- SrBiS$_{2}$F in P4/nmm, no. 129, Cl$_{S}$ defect, Wyckoff 2c, x = 0.25, y = 0.25, z = 0.81: r²SCAN+rVV10 with HSE06 band edges (remark: further charges may be stable; By its imaginary polar vibration the perfect crystal would distort at 0 K, and these numbers are for the undistorted form) (0/+1) CTL above the VBM 1.22 eV, (0/+1) CTL below the CBM 0.00 eV